crystal; space group; system; functional; remark; result
Ga3NPAs; P3m1; -; r²SCAN; -; density of electronic states g(E) within roughly 0.2 eV on either side of the Fermi level 0.070 states/eV per atom
L10 AgAu; -; +3% uniaxial strain along [100], other dimensions held; PBE; -; "density of electronic states g(E) within roughly 0.2 eV on either side of the Fermi level 0.292 states/eV per atom; mean Fermi velocity ⟨v_F⟩ 12.31 10⁵ m/s; E(ε) − E(0) 6.279 meV/atom; σ (uniaxial, tension positive) 3.694 GPa"
Ge2S2SeTe; -; 2D sheet, +1.6% biaxial strain in its plane; r²SCAN; -; density of electronic states g(E) within roughly 0.2 eV on either side of the Fermi level 0.276 states/eV per atom
CeMoSi; P4/nmm; -; PBEsol; -; density of electronic states g(E) within roughly 0.2 eV on either side of the Fermi level 2.272 states/eV per atom
AsAuCu2Te4; P-42m; -; TPSS; -; density of electronic states g(E) within roughly 0.2 eV on either side of the Fermi level 0.555 states/eV per atom
Bi4Ca2MnZr; P-4m2; -; PBEsol; -; "density of electronic states g(E) within roughly 0.2 eV on either side of the Fermi level 0.551 states/eV per atom; spin polarization near the Fermi level -54.85 %; maximum local spin moment 3.455 μB"
CoSiTi; P-62m; +0.75% uniaxial strain along [0001]; PBEsol; -; "density of electronic states g(E) within roughly 0.2 eV on either side of the Fermi level 0.699 states/eV per atom; E(ε) − E(0) 0.305 meV/atom; σ (uniaxial, tension positive) 1.655 GPa"
HfMoN2; P-3m1; -; LDA; doubtful: the k-mesh, or the interpolation on it, may be too coarse; "density of electronic states g(E) within roughly 0.2 eV on either side of the Fermi level 0.287 states/eV per atom; mean Fermi velocity ⟨v_F⟩ 3.451 10⁵ m/s"
La2NiSiTe6; P4/mmm; at 5 GPa; PBE; -; density of electronic states g(E) within roughly 0.2 eV on either side of the Fermi level 0.514 states/eV per atom
CdCr2O6Si; P-3m1; -; LDA; -; "density of electronic states g(E) within roughly 0.2 eV on either side of the Fermi level 0.418 states/eV per atom; spin polarization near the Fermi level -21.12 %; maximum local spin moment 2.171 μB"
bcc Sn; Im-3m; -; r²SCAN; -; "density of electronic states g(E) within roughly 0.2 eV on either side of the Fermi level 0.566 states/eV per atom; mean Fermi velocity ⟨v_F⟩ 15.17 10⁵ m/s; second-order elastic constant C11 38.72 GPa; second-order elastic constant C12 56.14 GPa; second-order elastic constant C44 16.38 GPa"
IrLi2O6Os; R3; -; r²SCAN; -; density of electronic states g(E) within roughly 0.2 eV on either side of the Fermi level 0.430 states/eV per atom
NiAs-type PtSn; P63/mmc; -1% uniaxial strain along [0001]; LAK; -; "density of electronic states g(E) within roughly 0.2 eV on either side of the Fermi level 0.334 states/eV per atom; mean Fermi velocity ⟨v_F⟩ 10.93 10⁵ m/s"
FePd2Pt; F-43m; -; PBE; -; "density of electronic states g(E) within roughly 0.2 eV on either side of the Fermi level 0.785 states/eV per atom; mean Fermi velocity ⟨v_F⟩ 2.995 10⁵ m/s; spin polarization near the Fermi level -19.65 %; maximum local spin moment 3.216 μB"
In3Ni2; P-3m1; +2% biaxial strain in the (0001) plane, other dimensions held; LDA; -; "density of electronic states g(E) within roughly 0.2 eV on either side of the Fermi level 0.355 states/eV per atom; average in-plane normal stress (+ tensile, − compressive) 4.974 GPa"
Cu2Ni2Rh; I4/mmm; on the lattice of CoNi2Cu2; PBE; -; "density of electronic states g(E) within roughly 0.2 eV on either side of the Fermi level 1.298 states/eV per atom; spin polarization near the Fermi level -46.57 %; maximum local spin moment 0.471 μB"
SnGe; Pmma; +2.25% shear strain between [100] and [010]; PBE+D3; doubtful; density of electronic states g(E) within roughly 0.2 eV on either side of the Fermi level 0.107 states/eV per atom
CuLuSn; P63mc; +1.6% biaxial strain in the (10-10) plane; SCAN; -; density of electronic states g(E) within roughly 0.2 eV on either side of the Fermi level 0.136 states/eV per atom
GeP2Yb; P3m1; on the lattice of EuGeP2; PBEsol; doubtful; density of electronic states g(E) within roughly 0.2 eV on either side of the Fermi level 0.312 states/eV per atom
TaNbN2; Imm2; -; r²SCAN; -; density of electronic states g(E) within roughly 0.2 eV on either side of the Fermi level 0.040 states/eV per atom
Cd4PbSe5; I4/mmm; at 3 GPa; optB88-vdW; doubtful; density of electronic states g(E) within roughly 0.2 eV on either side of the Fermi level 0.108 states/eV per atom
TaVC2; P-6m2; -; PBE; -; density of electronic states g(E) within roughly 0.2 eV on either side of the Fermi level 0.468 states/eV per atom
IrAl4; C2/m; at 10 GPa; WC; -; density of electronic states g(E) within roughly 0.2 eV on either side of the Fermi level 0.304 states/eV per atom
Na3SbAs2Cl2; Fmm2; -; WC; -; density of electronic states g(E) within roughly 0.2 eV on either side of the Fermi level 0.377 states/eV per atom
B2CdCo; Amm2; -; PBE; -; "density of electronic states g(E) within roughly 0.2 eV on either side of the Fermi level 0.548 states/eV per atom; mean Fermi velocity ⟨v_F⟩ 2.960 10⁵ m/s"
B2 AuLi; -; +2% biaxial strain in the (111) plane; PW91; -; "density of electronic states g(E) within roughly 0.2 eV on either side of the Fermi level 0.229 states/eV per atom; mean Fermi velocity ⟨v_F⟩ 11.14 10⁵ m/s; E(ε) − E(0) 4.340 meV/atom; average in-plane normal stress (+ tensile, − compressive) 2.243 GPa"
Ti3Te4; C2/m; +1% biaxial strain in the (001) plane, other dimensions held; PBE; -; "density of electronic states g(E) within roughly 0.2 eV on either side of the Fermi level 0.984 states/eV per atom; E(ε) − E(0) 1.868 meV/atom; average in-plane normal stress (+ tensile, − compressive) 1.254 GPa"
rock-salt AsGa; Fm-3m; -; PW91; -; "density of electronic states g(E) within roughly 0.2 eV on either side of the Fermi level 0.584 states/eV per atom; mean Fermi velocity ⟨v_F⟩ 9.058 10⁵ m/s"
N2NbZr; P-6m2; -; PBEsol; -; "density of electronic states g(E) within roughly 0.2 eV on either side of the Fermi level 0.376 states/eV per atom; mean Fermi velocity ⟨v_F⟩ 4.334 10⁵ m/s"
fluorite-type CoSi2; -; -; PBE; -; "density of electronic states g(E) within roughly 0.2 eV on either side of the Fermi level 0.353 states/eV per atom; mean Fermi velocity ⟨v_F⟩ 7.349 10⁵ m/s"
CGeSi2; P3m1; -; PBE+D3(BJ); -; density of electronic states g(E) within roughly 0.2 eV on either side of the Fermi level 0.191 states/eV per atom
B2 RuAl; Pm-3m; +1.6% uniaxial strain along [001]; revPBE; -; "density of electronic states g(E) within roughly 0.2 eV on either side of the Fermi level 0.840 states/eV per atom; mean Fermi velocity ⟨v_F⟩ 5.273 10⁵ m/s; E(ε) − E(0) 2.331 meV/atom; σ (uniaxial, tension positive) 3.313 GPa"